We ran harmonic transition-state theory on rev-vdW-DF2 on the elementary step CH2CHC(O)CHCHCCH* + O* → CHCHC(O)CHCHCCH* + OH* on Mo(110) (remark: this method missed its lab check on barriers) and found that its log10 of the forward rate constant in s⁻¹ at 200 °C, per site at unit coverages is -1.5, its log10 of the forward rate constant in s⁻¹ at 300 °C, per site at unit coverages is 1.0, its log10 of the forward rate constant in s⁻¹ at 400 °C, per site at unit coverages is 2.7 and its log10 of the reverse rate constant in s⁻¹ at 300 °C, per site at unit coverages is 5.4. When the reaction C2H4* → 2 CH2* on Al/Ni-terminated NiAl(110) is calculated with harmonic transition-state theory on rev-vdW-DF2 (remark: this method missed its lab check on barriers), the log10(kf/s⁻¹) at 200 °C is -0.4, the log10(kf/s⁻¹) at 300 °C is 1.8, the log10(kf/s⁻¹) at 400 °C is 3.4, the log10 of the reverse rate constant in s⁻¹ at 300 °C, per site at unit coverages is 10.1 and the reactive sticking coefficient at 300 °C (log10) is -10.3.